Computed values

Calculations on an O atom (neighbours Ga at 1.90 Å (which has 3 O), Zn at 1.96 Å (3 O), Zn at 2.02 Å (4 O), In at 2.31 Å (6 O); 2.3 Å from the defect) at an O vacancy holding one H (charge 0; as H on metal; the missing O was bonded to 2 In, 1 Ga and 1 Zn; nearest metals In at 1.9 Å, Zn at 2.0 Å, Ga at 2.6 Å, In at 2.6 Å and Zn at 3.0 Å) in amorphous phase of In-Ga-Zn-O with 1:3:6 cation stoichiometry with r2SCAN meta-GGA (remark: a learned potential made the glass; this form is never the stable one in HSE06) yield a site-projected s spin magnetisation (PAW sphere) of 0.006 electrons and a np↑ − np↓ within the atomic PAW sphere of 0.057 electrons.

Calculations on an In atom (neighbours O at 2.10, 2.15, 2.16, 2.17 and 2.23 Å; nearest metal In at 3.23 Å; 5.01 Å from the defect) at interstitial H (charge 0; as a hydroxyl; nearest metals Ga at 2.4 Å, Ga at 2.6 Å, In at 2.7 Å, In at 2.8 Å and Ga at 2.8 Å) in amorphous In-Ga oxide (In:Ga = 1:1) with HSE06 on r2SCAN geometries (remark: a learned potential made the glass; this form is never the stable one in HSE06) yield a site-projected s spin magnetisation (PAW sphere) of 0.002 electrons, a np↑ − np↓ within the atomic PAW sphere of -0.001 electrons and an on-site d spin population (PAW sphere) of 0.001 electrons.

With r2SCAN meta-GGA, we obtain for an In atom (neighbours O at 2.01, 2.06, 2.07 and 2.13 Å; nearest metal In at 3.18 Å; 3.41 Å from the defect) at an O vacancy (charge +1; the missing O was bonded to 1 In, 1 Ga and 1 Zn; nearest metals In at 2.3 Å, Zn at 2.3 Å, Ga at 2.6 Å, Zn at 3.2 Å and Zn at 3.4 Å) in amorphous InGaZnO4 of low density (5.53 g/cm³) (remark: a learned potential made the glass; it may ionize in a larger cell) a site-projected s spin magnetisation (PAW sphere) of 0.004 electrons, a np↑ − np↓ within the atomic PAW sphere of 0.000 electrons and an on-site d spin population (PAW sphere) of -0.001 electrons.

Calculations on an In atom (neighbours O at 2.06, 2.07, 2.10 and 2.13 Å; nearest metal Ga at 3.27 Å; 4.16 Å from the defect) at an O vacancy (charge +1; the missing O was bonded to 1 In, 1 Ga and 1 Zn; nearest metals In at 2.0 Å, Ga at 2.1 Å, Zn at 2.2 Å, Ga at 3.3 Å and Ga at 3.7 Å) in amorphous phase of In-Ga-Zn-O with 1:4:1 cation stoichiometry with LAK on r2SCAN geometries (remark: a learned potential made the glass; this form is never the stable one in HSE06) yield a site-projected s spin magnetisation (PAW sphere) of 0.001 electrons, a np↑ − np↓ within the atomic PAW sphere of 0.000 electrons and an on-site d spin population (PAW sphere) of 0.000 electrons.